Simulation summary

| Formula | Space group | System | Functional | Remark | Result |
|---|---|---|---|---|---|
| clean (111) facet of Cu | - | trihydrido(trimethylamine)aluminium adsorbed, 0.88 nm² cell, gas at 10 Pa | transition-state theory on r²SCAN+rVV10 | - | log10 of the equilibrium fractional coverage by the intact molecule, ignoring reactions (250 °C) 0.0 |
| B substituting for one Co atom at a depth of 1.9 Å in Co/Si-terminated CoSi2(110) | - | - | rev-vdW-DF2 | this method missed its lab check on pure metals | substitution energy (B taken from gaseous BH3 minus 3/2 H2, Co returned to ferromagnetic solid Co) 0.34 eV; segregation energy (from the like site 3.8 Å deep, negative if this site is favored) -0.27 eV |
| Co at the Cu/TaN coincidence phase boundary, (111) plane of Cu against the Ta-terminated (0001) plane of WC-type TaN | - | one solute atom per 0.66 nm², matched at 4:3 surface cells, rotated by 30°, TaN strained by -0.6% and -0.6% | r²SCAN | not checked against measurements; an idealized interface, with no sites tried inside the TaN | segregation energy from a substitutional site in bulk Cu (negative if bound) (most stable site) -0.30 eV |
| gaseous SnC3ClH7O, the monomer of Sn2(OiPr)2Cl2 | - | from the crystal with space group P21/c, 2 formula units per primitive cell | rev-vdW-DF2 | - | dipole moment 1.80 D; lowest harmonic wavenumber 10 cm-1 |
| Cu substituting for Al at the Σ3 (112)[1-10] symmetric tilt grain boundary in CsCl-type RuAl | - | 1.15 solute atoms per nm² | r²SCAN | a lower, rearranged form isn't counted | shortest Cu-Al distance 2.53 Å; shortest Cu-Ru distance 2.56 Å; Bader charge of the Cu solute -0.11 e; expansion normal to the boundary, relative to the clean one -0.02 Å |
| adsorbed CH2NCC on Ni/Si-terminated NiSi(111) | - | - | rev-vdW-DF2 | - | net Bader charge on the adsorbate -2.79 e; work function change on adsorption (one adsorbate per 1.16 nm²) -0.25 eV; highest harmonic wavenumber of the adsorbate 3045 cm-1 |
| I⁺ fragment ion production via e⁻ + HfCl2I → HfCl2 + I⁺ + 2e⁻ in the gas phase | - | - | ωB97M-V//ωB97X-D3(BJ) | not checked against measurements; includes a large, rough spin-orbit shift | thermochemical threshold energy at 0 K 13.75 eV |
| amorphous In-Ga-Zn oxide (In:Ga:Zn = 5:1:6) | - | O atom (bonded to 1 In and 2 Zn; 2.98 Å from the defect) at interstitial H (charge +1; as a hydroxyl; nearest metals Zn at 2.4 Å, Zn at 2.5 Å, In at 2.5 Å, Zn at 2.5 Å and Ga at 2.6 Å) | LAK on r²SCAN geometries | such values missed their lab check; a learned potential made the glass; the sign means little, as η is near 1 | quadrupole coupling C_Q of ¹⁷O -1.96 MHz |
| freestanding (001)-oriented HfO2 thin film 6 cation layers thick, cut from the ferroelectric orthorhombic Pca2_1 phase | - | polar axis c, 1×2 cell, with 2 × (OH⁻ added on the positive face and H⁺ added on the negative face), doped with 1 Ta for Hf and 1 N for O per 52 Å² cell, dopants in the middle layers | r²SCAN+rVV10 | not checked against measurements; sensitive to the arrangement of H; the k-mesh can miss a band edge | ionisation energy (polarization's positive face) 6.26 eV; ionisation energy (polarization's negative face) 5.31 eV; electron affinity (polarization's positive face) 2.66 eV; electron affinity (polarization's negative face) 1.70 eV; computed band gap (counting any surface states) 3.6 eV |
| bare Cu(111) surface relative to amorphous SiO2 with 4.1 OH nm⁻² | - | initial uptake of triethylaluminium after the inhibitor (dimethylamino)trimethylsilane (100 Pa; a layer with a one-molecule gap in each cell wherever it stays), precursor at 10 Pa | transition-state theory on r²SCAN+rVV10 (no better than guessing on published processes) | this method missed its lab check on sticking probabilities; first steps on ideal surfaces, not a film's selectivity; one patch of a glass that a learned potential made; the slab has a lower form; this approach missed its lab check on selectivity; uptake on Cu(111) may be too high; uptake on SiO2 may be too high | log10 of the uptake rate on Cu(111) over that on SiO2 (150 °C) 1.7; log10 of the uptake rate on Cu(111) over that on SiO2 (250 °C) 2.5 |
| Si-C bond-breaking step in the aqueous etch of SiF3-CH3 (cluster model of an organosilicate low-k dielectric) by water aided by ethylenediamine | - | 3 further explicit waters, etchant at 1 mol/L, associative path | LC-ωPBE-D3(BJ)/SMD//B3LYP-D4 | this method missed its lab check; in ωB97M-V/SMD it lies below a neighboring minimum, so is no barrier from that side | Gibbs energy of the first transition state relative to the separated reactants (Si-O forms and H transfer, 25 °C) 34.7 kJ/mol |
| β-Si3N4(0001) substrate with reactive-site densities of 6.0 NH2/nm² and 6.0 NH/nm² | - | reaction N-AlCl2* + NH3 → N-AlCl(NH2)* + HCl (co-reactant's ligand exchange; following N-H* + AlCl3 → N-AlCl2* + HCl; the grafted Al is bonded to one N and two NH2 of the surface), 1.50 nm² cell | transition-state theory on r²SCAN+rVV10 | this method missed its lab check on barriers; the products lie above the transition state | log10 of the rate of crossing the barrier in s⁻¹ (from the gas at 1 Torr, per free site, 100 °C) -3.0; log10 of the rate of crossing the barrier in s⁻¹ (from the gas at 1 Torr, per free site, 200 °C) -1.8; log10 of the rate of crossing the barrier in s⁻¹ (from the gas at 1 Torr, per free site, 300 °C) -1.1; log10 of the rate of crossing the barrier in s⁻¹ (from the gas at 1 Torr, per free site, 400 °C) -0.5; log10 of the rate constant of crossing the barrier in s⁻¹ (from an intermediate, 100 °C) 1.8; log10 of the rate constant of crossing the barrier in s⁻¹ (from an intermediate, 200 °C) 4.1 |
| gas-phase dissociation dmap → (CH3)2NCH2C(O)CH3 + H | - | parent molecule: 1-dimethylamino-2-propoxyl radical | PBE0-D3(BJ)//ωB97X-D3(BJ) | not checked against measurements | bond dissociation energy at 0 K 0.76 eV |
| Al substituting for Co at the coincidence interface of Si-terminated CoSi2(111) with Ta-terminated WC-type TaN(0001) | - | one solute atom per 0.86 nm², matched at 7:12 surface cells, rotated by 10.9°, TaN strained by -2.2% and -2.2% | GGA-PBEsol | the same calculation in r2SCAN missed its lab check; an idealized interface, with no sites tried inside the TaN; the conductor would break within itself first | Rice-Wang change in the work of separation per solute atom (negative if embrittling) (solute on the TaN fracture surface) 0.31 eV |
| hexagonal La2O3 | P-3m1 | W on La's site, with the pure elements as reservoirs | rev-vdW-DF2 with HSE06 band edges | not checked against measurements | formation energy with Fermi level in mid gap 4.43 eV; most stable charge with Fermi level in mid gap 3 e |
| wurtzite AlN alloyed with La at 4.17% of the cation sites | - | stress-free, one quasi-random Al46La2N48 cell | GGA-PBEsol | the same calculation in r2SCAN+rVV10 missed its lab check | electromechanical coupling kt² 7.7 % |
| Si3Ge (P-4m2) with As on 12.5% of the Ge sites (1.5×10²¹ cm⁻³) | - | ordered alloy, periodic array of neutral dopants, at the undoped r2SCAN lattice, no spin-orbit coupling | TASK on r²SCAN geometries | the same calculation in HSE06 missed its lab check; the sampled k-points may miss some valleys | Fermi level above the valence band edge 1.301 eV; optical effective mass of the electrons 0.452 m_e; unscreened plasma energy 2.14 eV |
| InGaZnO4 in the amorphous state | - | Zn atom (neighbours O at 1.99, 2.01, 2.08 and 2.08 Å; nearest metal Ga at 2.86 Å; 2.27 Å from the defect) at an O vacancy (charge +2; the missing O was bonded to 1 Ga and 2 Zn; nearest metals Zn at 2.3 Å, Zn at 3.0 Å, Ga at 3.4 Å, Zn at 3.5 Å and Ga at 3.6 Å) | HSE06 ΔSCF on r²SCAN geometries | not checked against measurements; a learned potential made the glass; includes a lasting rearrangement of the glass; without the cell's charged background, about 0.2 eV higher per unit of positive charge | core-level Zn 2p binding-energy shift (relative to its element's mean in the defect-free film) 1.05 eV |
| the bcc W(110) / B20 CoSi(001) junction | - | listed from the bottom up, matched at 8:3 surface cells, strained by up to 1.9%, each crystal's close-packed rows turned from the last one's by 10° | r²SCAN | an idealized interface | net Bader charge per area of the lower W 2.3 e/nm²; net Bader charge per area of the upper CoSi -2.3 e/nm² |
| CuAl2 | I4/mcm | interstitial-interstitial H–O complex, θ phase structure, 96-site supercell | PBEsol on rescaled r²SCAN geometries | not checked against measurements | binding energy (of the most stable configuration found, positive if they attract) 0.085 eV |
| gas-phase dissociative ionization e⁻ + CF3CH=CHCF3 → CF3CHCH⁺ + CF3 + 2 e⁻ | - | parent molecule: (E)-1,1,1,4,4,4-hexafluoro-2-butene | CCSD(T)//ωB97X-D3(BJ) | - | thermochemical threshold energy at 0 K 13.98 eV |
| aqueous conversion of [Zn(NH2OH)(H2O)5]²⁺ (octahedral, singlet, ligand bound by 1 amine N, protonated at O on N) to [Zn(NH2OH)(H2O)4]²⁺ (trigonal bipyramidal, singlet, ligand bound by 1 amine N, protonated at O on N) | - | balanced by liquid water; ligand, in any protonation state: hydroxylamine | LC-ωPBE-D3(BJ)/SMD//B3LYP-D4 with no outer waters | not checked against measurements; a structure keeps a stray imaginary mode | standard Gibbs energy change at 25 °C 2.2 kJ/mol |
| SrZrO3 (perovskite, 8 f.u. cell, 6 Ca in place of Sr) | - | one quasi-random cell, stress-free, space group P21/m | r²SCAN+rVV10 | not checked against measurements | effective coordination number of Sr 7.1; largest displacement of Sr from its ideal site 0.25 Å; mean bond length of Zr 2.098 Å; shortest bond of Zr 2.079 Å; effective coordination number of Zr 6; largest displacement of Zr from its ideal site 0.04 Å |
| amorphous In-Ga mixed oxide with a molar In-to-Ga ratio of 3:1 | - | O atom (bonded to 4 In at 2.14 to 2.35 Å), defect-free, quenched sample 1 | r²SCAN with semicore states | such values missed their lab check; a learned potential made the glass | quadrupole coupling C_Q of ¹⁷O -2.03 MHz |